Simulation summary

compound  functional  remark  κ at 300 K in the Allen-Feldman model [W/mK]  300 K thermal diffusivity [mm²/s]
Hf-Ba-Si-La-O-N glass (cation ratio Hf:Ba:Si:La = 50:24:18:8, N/(N+O) = 0.42)  r2SCAN+rVV10  a learned potential made the glass; this method failed its lab check; its conductivities tend to be low  0.555  0.275
Ta0.64Si0.36Ox glass  r2SCAN+rVV10  a learned potential made the glass; this method failed its lab check; its conductivities tend to be low  0.601  0.312